Simulation summary

GFN1-xTB (tight binding) predicts that AgCu₂I₄ [P4̄2m, No. 111] has a density of states within about 0.4 eV of the Fermi level of 1.495 states/eV per atom. hybrid DFT (HSE06) predicts that Cr_Nb in WC-type niobium nitride [P6̄m2, No. 187] (sublattice concentration 1/18) has a density of states within about 0.4 eV of the Fermi level of 0.070 states/eV per atom.